Simulation summary

Q: What does PBEsol give for Si-I?
A: The polycrystalline Poisson's ratio ν (Hill average) is 0.231, the Vickers hardness (empirical model) is 9.305 GPa, the polycrystalline longitudinal elastic wave velocity v$_l$ is 8.696 km s⁻¹, the transverse acoustic velocity v$_T$ in polycrystalline form is 5.145 km s⁻¹ and the Debye temperature from elastic wave velocities is 624.8 K.
In the lab, it shows a Poisson's ratio of 0.22 (298 K), a microindentation hardness of 1100 kgf/mm² (293 K, as cast), a longitudinal speed of sound of 9101 m/s, a transverse speed of sound of 5420 m/s (average value) and a Debye temperature of 647 K (diamond, 0 K).

Q: What does PBE give for Li2O [Fm-3m]?
A: The polycrystalline Poisson's ratio ν (Hill average) is 0.168, the polycrystalline longitudinal elastic wave velocity v$_l$ is 9.207 km s⁻¹, the transverse acoustic velocity v$_T$ in polycrystalline form is 5.818 km s⁻¹ and the Debye temperature from elastic wave velocities is 943.1 K.